Computed values

When Fᵢ in sapphire (alumina) (charge state +1, free-carrier scattering neglected, directionally averaged) is calculated with PBEsol (partly with r2SCAN force constants) + T-matrix and Boltzmann transport (remark: the same calculation in r2SCAN missed its lab check on dopants that give free carriers; the defect's scattering is probably a little low; may not be converged in the phonon mesh), the defect density threshold for 10% suppression of κ_ph at T = 300 K is 3.2e+19 cm^-3 and the defect density threshold for 50% suppression of κ_ph at T = 300 K is 4.6e+20 cm^-3.

When Liᵢ in diamond (carbon) (zero net charge, N↑ − N↓ = 1) is calculated with r2SCAN + T-matrix and Boltzmann transport (remark: this method missed its lab check; leaves out scattering by the defect's spin or reorientation), the defect density threshold for 10% suppression of κ_ph at T = 300 K is 3.9e+18 cm^-3 and the defect density threshold for 50% suppression of κ_ph at T = 300 K is 6e+19 cm^-3.

When S_N in β-silicon nitride (P6₃/m) (N site at Wyckoff 2c (3-fold axis), q = -1, without phonon–carrier scattering, orientational average) is calculated with PBEsol (partly with r2SCAN force constants) + T-matrix and Boltzmann transport (remark: the same calculation in r2SCAN missed its lab check on dopants that give free carriers; the defect's scattering is probably a little low; this method makes the pure crystal's conductivity far too high; a defect's relative effect may be much too large), the defect density threshold for 10% suppression of κ_ph at T = 300 K is 7e+18 cm^-3 and the defect density threshold for 50% suppression of κ_ph at T = 300 K is 1.1e+20 cm^-3.

We ran PBEsol (partly with r2SCAN force constants) + T-matrix and Boltzmann transport on N on Te's site in ZnTe (F-43m) (charge -1, no free-carrier scattering) (remark: the same calculation in r2SCAN missed its lab check on dopants that give free carriers; the defect's scattering is probably a little low) and found that its defect density threshold for 10% suppression of κ_ph at T = 300 K is 1.9e+19 cm^-3 and its defect density threshold for 50% suppression of κ_ph at T = 300 K is 2.2e+20 cm^-3.

We ran PBEsol (partly with r2SCAN force constants) + T-matrix and Boltzmann transport on interstitial Mg in BN (F-43m) (neutral) (remark: the same calculation in r2SCAN missed its lab check; from a small supercell, whose images affect the defect strongly) and found that its defect density threshold for 10% suppression of κ_ph at T = 300 K is 2.2e+18 cm^-3 and its defect density threshold for 50% suppression of κ_ph at T = 300 K is 3e+19 cm^-3.